Simulation summary

## HfTa<sub>2</sub>Se<sub>4</sub>S<sub>2</sub> (#6)
r2SCAN+rVV10 results
average volume of hafnium atoms by Bader partitioning: 12.4 Å^3
average volume of tantalum atoms by Bader partitioning: 14.0 Å^3
average volume of selenium atoms by Bader partitioning: 27.1 Å^3
average volume of sulfur atoms by Bader partitioning: 26.2 Å^3